Computed values

r2SCAN run on Zr6N5O (C2/m) finished: incompressibility = 247 GPa
PBEsol run on NbVO4 (Pmma) finished: incompressibility = 115 GPa
MACE-MPA-0 (machine-learned potential) run on Nb2S3 (C2/m) finished: incompressibility = 61 GPa
PBEsol run on AlAu6Ag2 (Immm) finished: incompressibility = 156 GPa
PET-OMat-S (machine-learned potential) run on TiHfW2Si2Ge6 (C2) finished: incompressibility = 147 GPa
r2SCAN run on GaInCu2Pt4 (I4/mmm) finished: incompressibility = 201 GPa
HSE06 run on NiTiHfSi2 (Pmc2_1) finished: incompressibility = 172 GPa
PET-MAD-S 1.6 (machine-learned potential) run on W2Ta2C3Si (C2/m) finished: incompressibility = 258 GPa
EAM (force field) run on AlAgCoTi (P4mm) (remark: doubtful: it relaxed to a cell whose proportions differ from the given one's by over 8%) finished: incompressibility = 108 GPa
PBEsol run on Ag3Pt2Hf3 (P-62m) finished: incompressibility = 146 GPa
r2SCAN run on GaNi2Sc4Ge4 (C2/m) finished: incompressibility = 111 GPa
PBEsol run on Al6RhCo2Ru3 (Cmmm) (remark: doubtful: it relaxed to a cell whose proportions differ from the given one's by over 8%) finished: incompressibility = 207 GPa
PET-OMAD-S (machine-learned potential) run on AlHg2KS4 (I222) finished: incompressibility = 24 GPa
SevenNet-l3i5 (machine-learned potential) run on CoRu5Ta2 (P4/mmm) finished: incompressibility = 274 GPa
PBEsol run on Sn2Be2PAs3 (C2) finished: incompressibility = 70 GPa
PBEsol run on Co5Fe3 (I4/mmm) finished: incompressibility = 207 GPa
PBEsol run on Cr6Ti7 (R-3m) finished: incompressibility = 173 GPa
PBEsol run on LaYCu2Hf4N8 (Amm2) finished: incompressibility = 211 GPa
PET-OMat-S+D3(BJ) (machine-learned potential) run on La2FeCoO6 (R-3) finished: incompressibility = 165 GPa
HSE06 run on GaAlSc6O (F-43m) finished: incompressibility = 85 GPa
PBEsol run on Hf2ZrNi (P4/mmm) finished: incompressibility = 127 GPa
SevenNet-0 (machine-learned potential) run on CoVS3 (P21/m) finished: incompressibility = 62 GPa
PBEsol run on GeSi8C (Cm) finished: incompressibility = 101 GPa
PET-MAD-S 1.6 (machine-learned potential) run on PdBaP (P-6m2) finished: incompressibility = 71 GPa